First-principles data

CuPt-ordered GaP0.5As0.5 by PET-OMat-S (machine-learned potential) → lowest optical phonon frequency at Γ (imaginary shown as negative) 64.83 cm-1
t-zirconium(IV) oxide, +3.6% (001) biaxial strain by GW (G0W0@PBE) → calculated energy gap 4.74 eV; vs experiment: unstrained ZrO2 (tetragonal, P42/nmc): band gap = 5.8 eV
Ba2RuTaO6 in P4/mmm, #123 by r²SCAN (remark: doubtful: it includes the strain energy of another functional's geometry) → ΔEf -2.75 eV per atom
ordered ZnS0.8Te0.2 in R-3m, #166 by LDA → DOS near EF (about ±0.2 eV) 0.158 states/eV per atom
FeNbS4 in P2/m, #10 by LDA → calculated energy gap 0.00 eV
Mo2TiSe6 in P-3m1, #164 by r²SCAN (remark: doubtful: it includes the strain energy of another functional's geometry) → ΔEf -0.74 eV per atom
Na6GeSe in P-6m2, #187 by SCAN → DOS near EF (about ±0.2 eV) 0.232 states/eV per atom
Cu2ScGaO4 in P-3m1 by PBE → theoretical density 5.204 g/cc, mean NN distance 1.907 Å, lattice parameter a 3.129 Å, c lattice constant 11.51 Å, average distance from the Sc site to its 6 nearest neighbors 2.097 Å
MoS2, sheet, -0.5% biaxial strain in its plane by PBEsol → energy difference ΔE with respect to the unstrained lattice 0.828 meV/atom, mean in-plane stress (σxx + σyy)/2 (negative in compression) -0.732 N/m
CrMnP2 in P-3m1 by PBE → magnetic moment 0.33 Bohr magnetons per atom
Sn3Si3C4Ge2 in P3m1, #156 by r2SCAN+rVV10 (remark: doubtful: it includes the strain energy of another functional's geometry) → ΔEf 0.43 eV per atom
Y2Sc2InGa2N7 in Imm2, #44, -1% (010) biaxial strain by r²SCAN → electron effective mass m* 0.73 m0
ZrNb2C3 in P-3m1 by LDA (remark: doubtful: it includes the strain energy of another functional's geometry) → ΔEf -0.77 eV per atom
HfZr2N3 in P-3m1, #164 by PBEsol → ΔEf -1.98 eV per atom
FePO3 in R3m by PBEsol → electron effective mass m* 4.48 m0
CuAlCl2Br2 in Cm, #8, uniaxial [010] strain of -2% by PBE+D3(BJ) → electron effective mass m* 0.39 m0